formula  symmetry  system  method  result
BaCu2GaS4(100) slab  I-42m, No. 121  12.7 Å film  r2SCAN+D3(BJ)-ATM+SOC  electronic density of states near the Fermi level (within about 0.2 eV) 0.736 states/eV per atom
RhPt5Pd4  P4/mmm, No. 123  -  PBEsol  electronic density of states near the Fermi level (within about 0.2 eV) 1.814 states/eV per atom; Voigt–Reuss–Hill shear modulus 75.87 GPa; aggregate Young's modulus Y (VRH) 207.1 GPa; stiffness matrix element C11 381.1 GPa; stiffness matrix element C12 173.2 GPa; stiffness matrix element C13 217.7 GPa